crystal	symmetry	system	theory	result
SiGe	P-6m2	(0001) in-plane biaxial strain of -1.6%	r2SCAN	lattice constant a 3.844 Å; lattice constant c 6.484 Å; ρ_calc 4.030 g/cm^3; average nearest-neighbor distance 2.367 Å; distance from germanium to the closest atom in its first coordination shell 2.370 Å; distance from Ge to its farthest first-shell neighbor 2.458 Å
Cs2Ru2Fe2O7	P-1	-	PBE+U	lattice constant a 5.949 Å; cell length b 5.950 Å; lattice constant c 10.10 Å